Simulation summary

With one-shot HSE06 on r2SCAN+rVV10 orbitals and geometries, we obtain for a vacuum-separated HfO₂ (111) slab containing 4 cation planes and constructed from the non-centrosymmetric orthorhombic structure (space group Pca2_1) (P along [001], double-sided H₂O adsorption (4 per face) with 1 H⁺ removed at P+ and re-adsorbed at P−, all per 45 Å² cell) (remark: not checked against measurements; some molecules are loosely bound and turn easily; sensitive to the arrangement of H) an ionization energy shift with respect to the bare film (referenced to the bulk band edge, average of both faces) of -1.64 eV.
With one-shot HSE06 on r2SCAN+rVV10 orbitals and geometries, we obtain for an isolated slab with 6 metal-atom layers built from bulk P21/c Hf₀.₅Zr₀.₅O₂ in the (001) orientation (Hf/Zr alternating plane by plane, after adsorption of 1 NH₃ per side per 27 Å² cell) (remark: not checked against measurements; sensitive to the arrangement of H) an ionization energy shift with respect to the bare film (referenced to the bulk band edge, average of both faces) of -1.17 eV.
With one-shot HSE06 on r2SCAN+rVV10 orbitals and geometries, we obtain for an isolated slab with 8 metal-atom layers built from bulk P21/c ZrO₂ in the (111) orientation (double-sided H₂O adsorption, 4 per side per 49 Å² cell) (remark: not checked against measurements; sensitive to the arrangement of H) an ionization energy shift with respect to the bare film (referenced to the bulk band edge, average of both faces) of -0.81 eV.